Computed values

Compound, Space group, System, Method, Remark, Result
CsNaOsO4, I-4, on the lattice of RbNaOsO4, DFT-r2SCAN, -, lowest q = 0 optical phonon frequency ν_opt (minus sign if imaginary) 77.22 cm⁻¹
Al2RuPd, "Fm-3m, cubic", -, MS2, doubtful, average v_F 4.767 10⁵ m/s
TaPt5, "Cmmm, orthorhombic", at 2 GPa, DFT-PBEsol, -, electronic density of states near the Fermi level (within about 0.2 eV) 0.733 states/eV per atom
Na2LaBiS4, "P2/m, monoclinic", +0.5% uniaxial strain along [100], DFT-PBEsol, -, static dielectric constant κ 27.6
Li3ClI2, "Imm2, orthorhombic", -, DFT-r2SCAN, without LO-TO splitting, ω_max(Γ) 355 cm⁻¹
ordered Sr0.8Ba0.2Te, "I4/mmm, tetragonal", -, DFT-PBEsol, -, "lowest q = 0 optical phonon frequency ν_opt (minus sign if imaginary) 28.00 cm⁻¹; mean clamped-ion dielectric constant 6.232; n_avg (long-wavelength limit, mean over directions) 2.496; double refraction (n_e − n_o) -0.001"
Ti2Ta2Ru, "I4/mmm, tetragonal", -, RPA@r2SCAN, -, ΔE_f -0.23 eV per atom
Pb7S2Se3Te2, "R3m, rhombohedral", -, DFT-r2SCAN, without LO-TO splitting, ω_max(Γ) 236 cm⁻¹
Zr5Co4Cu, "P4/mmm, tetragonal", -, SG4, -, C33 220.4 GPa; C44 35.90 GPa; ν_H 0.383; v_L (polycrystal) 5.115 km/s; aggregate shear-wave velocity V_S 2.225 km/s; elastic Debye temperature θ_D 298.6 K
Ga2Al2N3Sb, "Cm, monoclinic", -, SOGGA, -, average volume per atom 15.0 Å³/atom
PtB, "I4/mmm, tetragonal", -, DFT-PBEsol, -, electronic density of states near the Fermi level (within about 0.2 eV) 0.093 states/eV per atom; ħω_p (directional average) 3.495 eV; free-carrier plasma energy in the ab plane 3.880 eV; Drude plasma frequency for light polarized along c 2.557 eV; direction-averaged ρλ 36.18 10⁻¹⁶ Ω m²; resistivity–mean free path product in the basal plane 30.89 10⁻¹⁶ Ω m²
L12 Pt3Cu, Pm-3m, -, DFT-r2SCAN, -, electronic density of states near the Fermi level (within about 0.2 eV) 0.839 states/eV per atom; ħω_p (directional average) 6.621 eV; direction-averaged ρλ 6.857 10⁻¹⁶ Ω m²; energy difference ΔE with respect to the Cmmm phase 5.55 meV per atom